Computed values

| compound | symmetry | system | theory | remark | result |
|---|---|---|---|---|---|
| Ag3CuAl2 | P3m1 | Si on the Al site (Si_Al) (site 2 of 2), site fraction 1/8 | DFT-r2SCAN | - | a-axis lattice constant 2.850 Å; lattice constant c 13.52 Å; ⟨dNN⟩ (dopant site, 12-fold coordination) 2.833 Å; lattice volume change on a per-atom basis -0.211 % |
| ScHfSb | P4/nmm | - | DFT-PBEsol | - | density of states within about 0.4 eV of the Fermi energy 0.797 states/eV per atom |
| VWGeSi3 | P4mm | (110) surface, 9.0 Å film | r²SCAN+SOC | - | density of states within about 0.2 eV of the Fermi energy 0.622 states/eV per atom |
| Ba2Bi3SbO8 | Cm | - | MACE-MPA-0+D3(BJ) (machine-learned potential) | - | highest Γ-point phonon frequency of the simulation cell 670.2 cm^-1; ΔH_mix relative to BaBi2O4 (C2/m) and BaSb2O4 (C2/m) -3.293 meV/atom |
| chromium sulfide chloride | P3m1 | 2D sheet, layer count 1 | DFT-HSE06 | doubtful | valence band maximum below the vacuum level 7.87 eV |
| Ni2InBi | P-6m2 | Ge substituting for Bi (site 1 of 2), 1 in 9 | DFT-HSE06 | - | density of states within about 0.4 eV of the Fermi energy 0.402 states/eV per atom |
| CsRbPtC2 | P3m1 | (11-20) slab, film thickness 11.0 Å | HLE17 | - | valence band maximum below the vacuum level 2.69 eV |
| rock-salt cadmium oxide | - | - | BLYP | - | density of states within about 0.4 eV of the Fermi energy 0.276 states/eV per atom |
| USn3 | P4/mmm | neutral Sn vacancy (V_Sn) (site 1 of 2), supercell size: 32 atoms | DFT-r2SCAN | - | density of states within about 0.4 eV of the Fermi energy 0.715 states/eV per atom; total magnetic moment per cell 0.003 Bohr magnetons; maximum local spin moment 2.413 Bohr magnetons |
| BaCo2P4 | I4/mmm | - | DFT-r2SCAN | - | density of states within about 0.4 eV of the Fermi energy 0.591 states/eV per atom |
| Co2ZnAl3 | P4/mmm | - | SevenNet-0 (machine-learned potential) | doubtful: it relaxed to a cell whose proportions differ from the given one's by over 8% | elastic constant C44 20.02 GPa; Poisson's ratio (Voigt–Reuss–Hill average) 0.380; vL (polycrystal) 5.530 km/s; transverse acoustic velocity vT in polycrystalline form 2.435 km/s; elastic-constant Debye temperature TD 346.9 K |
| Ba2CdH6 | I4/mmm | neutral H vacancy (12-fold site), 45-atom cell | DFT-HSE06 | - | theoretical largest Eg near the Fermi energy 1.621 eV; theoretical energy gap between occupied and unoccupied states 0.468 eV; total magnetic moment per cell 1 Bohr magnetons; maximum local spin moment 0.036 Bohr magnetons |